Relaxed structures from a DFT study of the gas-phase oxidative addition RhH(CO)3 + H2S → RhH2(SH)(CO)3

They can include metastable forms and fragments. Learned potentials proposed many of the starting structures.

A free molecule (3 C, 3 H, 3 O, 1 Rh and 1 S atoms, singlet), relaxed in ωB97X-D3(BJ):
11
pbc="F F F"
Rh 0.041 0.25 -0.2
C 0.332 -0.953 -1.681
O 0.559 -1.67 -2.525
C -1.976 0.13 -0.165
O -3.103 0.074 -0.154
C 0.241 1.448 1.3
O 0.416 2.125 2.188
H 1.594 0.417 -0.288
H 0.034 1.483 -1.193
S 0.262 -1.639 1.328
H 1.6 -1.665 1.39

The reactants' complex (3 C, 3 H, 3 O, 1 Rh and 1 S atoms, singlet), relaxed in ωB97X-D3(BJ):
11
pbc="F F F"
Rh -0.038 0.333 -0.088
C 0.051 0.597 -1.988
O 0.151 0.824 -3.101
C -2 0.344 0.076
O -3.133 0.376 0.167
C 0.339 1.515 1.378
O 0.606 2.271 2.191
H 1.537 0.415 -0.245
S 0.232 -2.071 0.546
H 1.208 -2.048 1.466
H 1.047 -2.558 -0.403
